Calculated properties

Q: What does r2SCAN+rVV10 give for the 2-cation-layer α-Ga₂O₃(112̄0) slab (corundum, R3̄c) in vacuum (hkl relative to a 5.0 Å × 5.0 Å × 13.4 Å cell, unpassivated) (remark: not checked against measurements)?
A: The energy of the crystal that it was cut from relative to the bulk β (C2/m) phase is -1.3 meV per cation.